Calculated properties

Within r2SCAN, Sn6TeSe [Pmmm] (1 + 1 superlattice) is found to have a calculated band gap of 0.00 eV.
CaRhGeN [P4/nmm] was studied in HSE06, where its calculated band gap equals 0.00 eV.
In the lab, CuGaS2 (I-42d) shows a band gap of 2.4 eV (chalcopyrite, 300 K). Within mBJ, chalcopyrite copper gallium disulfide is found to have a calculated band gap of 1.61 eV.
Within rSCAN, InAlNAs [P3m1, no. 156] is found to have a calculated band gap of 0.00 eV.
Y2CS [R3m, no. 160] was studied in PBEsol, where its calculated band gap equals 0.23 eV.
Within r2SCAN, ordered ZnSe0.5S0.5 [P4/nmm, no. 129] (superlattice with a 2 + 2 repeat) is found to have a calculated band gap of 0.00 eV.
Within BLYP, CoIr2PdGe4 [Pm, no. 6] is found to have a calculated band gap of 0.00 eV.
Within GAM, CrHfC2 [I4_1/amd, no. 141] is found to have a calculated band gap of 0.00 eV.
ZnInPO [Pmc2_1, no. 26] was studied in HSE06 (remark: doubtful), where its calculated band gap equals 0.43 eV.
Within r²SCAN+rVV10, ordered Ba0.5Sr0.5NiZnSi2 [C222, no. 21] is found to have a calculated band gap of 0.00 eV.
Within HSE06, NbCrN [P4/nmm, no. 129] is found to have a calculated band gap of 0.00 eV.
SrSnN2 [I-42d, no. 122] was studied in vdW-DF3-opt2, where its calculated band gap equals 1.21 eV.